| Crystal | Symmetry | Case | Theory | Result | experimental value |
|---|---|---|---|---|---|
| BaNi2P2 | I4/mmm | -1% biaxial strain in the (001) plane | PBEsol | computed band gap 0.00 eV | unstrained BaNi2P2 (122 type, I4/mmm): band gap 0 eV (a metal, no gap) |
| SnPt2S6 | P-31m | +1% biaxial strain in the (0001) plane | LDA | computed band gap 0.64 eV | - |
| In2MnPbTe4 | I-42m, tetragonal | - | PBEsol | net magnetic moment 0.00 μB per atom | - |
| MgSiSb2 | Pna21, orthorhombic | - | PBEsol | lowest optical phonon at the zone centre (negative if imaginary) 35.23 cm⁻¹ | - |
| AsSbSTe2 | - | 2D slab, in-plane strain: +3%, biaxial | PBE+D3(BJ) | mean electron effective mass 0.09 electron masses | - |
| Rb6FeNiO5 | Cm | - | PBE+U | formation energy -1.34 eV per atom | - |
| GeSi2O6 | C222, orthorhombic | at 4 gigapascals | rigid-ion Morse (force field) | volume 14.5 Å³ per atom | - |
| TiMo3N4 | P-6m2, hexagonal | (0001) in-plane biaxial strain of +1.5% | PBE | lattice constant a 2.899 Å; lattice constant c 11.24 Å; density 7.946 g/cm³; mean distance to the nearest neighbour 2.164 Å; shortest distance from Ti to its first shell of neighbours 2.174 Å; longest distance from Ti to its first shell of neighbours 2.174 Å | - |
| CuAlCr4S8 | F-43m, cubic | at 4 gigapascals | PBEsol | volume 16.3 Å³ per atom | - |
| Sn2Si5Ge | P3m1, trigonal | -1% axial strain in the [11-20] direction | r²SCAN | mean transverse strain 0.201 % | - |
| AlBNP | Cm | -0.5% uniaxial strain along [001] | r²SCAN | longest distance from B to its first shell of neighbours 1.959 Å; mean transverse strain 0.131 % | - |
| Ga4Se3S | P-6m2, hexagonal | - | PET-MAD-S 1.6+D3(BJ) (machine-learned potential) | lowest optical phonon at the zone centre (negative if imaginary) 13.76 cm⁻¹ | - |